crystal  symmetry  theory  result
CaLaY2S4  P2/m  r2SCAN meta-GGA  absorptive part of the interband relative permittivity at 0.5 eV 58; absorptive part of the interband relative permittivity at 0.75 eV 16; absorptive part of the interband relative permittivity at 1 eV 5.2; absorptive part of the interband relative permittivity at 1.25 eV 2.6; absorptive part of the interband relative permittivity at 1.5 eV 1.7; absorptive part of the interband relative permittivity at 2 eV 1.8
Hf3Pd2Si4  C2/m  r2SCAN meta-GGA  absorptive part of the interband relative permittivity at 3 eV 14; absorptive part of the interband relative permittivity at 5 eV 10
Sr2PtSbN  P4/mmm  r2SCAN+rVV10  absorptive part of the interband relative permittivity at 0.5 eV 3.9; absorptive part of the interband relative permittivity at 0.75 eV 4.9; absorptive part of the interband relative permittivity at 1 eV 4.5; absorptive part of the interband relative permittivity at 1.25 eV 5.0; absorptive part of the interband relative permittivity at 1.5 eV 3.9; absorptive part of the interband relative permittivity at 2 eV 4.1
Ag2Zn  P-3m1  r2SCAN meta-GGA  absorptive part of the interband relative permittivity at 0.5 eV 5.2; absorptive part of the interband relative permittivity at 0.75 eV 1.3; absorptive part of the interband relative permittivity at 1 eV 0.66; absorptive part of the interband relative permittivity at 1.25 eV 2.1; absorptive part of the interband relative permittivity at 1.5 eV 8.1; absorptive part of the interband relative permittivity at 2 eV 4.5
Sr2Rh3PtSn4  P-4m2  r2SCAN meta-GGA  absorptive part of the interband relative permittivity at 3 eV 6.8; absorptive part of the interband relative permittivity at 5 eV 6.3
W3CoB4  Pmm2  r2SCAN meta-GGA  absorptive part of the interband relative permittivity at 3 eV 16; absorptive part of the interband relative permittivity at 5 eV 13
Ti4Ge2CO  P-3m1  r2SCAN meta-GGA  absorptive part of the interband relative permittivity at 0.5 eV 54; absorptive part of the interband relative permittivity at 0.75 eV 48; absorptive part of the interband relative permittivity at 1 eV 57; absorptive part of the interband relative permittivity at 1.25 eV 31; absorptive part of the interband relative permittivity at 1.5 eV 26; absorptive part of the interband relative permittivity at 2 eV 19
MgPdGa6  C2/m  r2SCAN meta-GGA  absorptive part of the interband relative permittivity at 3 eV 12; absorptive part of the interband relative permittivity at 5 eV 3.8